Task: estimate the r2SCAN+U result for Ni2Ac2O5 [Pmmm].
Answer: formation energy -2.51 eV/atom

Q: What does r2SCAN give for Al3Gd2Ge4 [Cmce]?
A: The formation energy is -0.47 eV/atom.